Calculated properties

diffusion of the pair of substitutional Ru and a vacancy on Ni sites along the (110) twin boundary in MnP-type NiSi by DFT-PBEsol (remark: not checked against measurements) → segregation energy from the same defect in bulk NiSi (negative if bound) -0.52 eV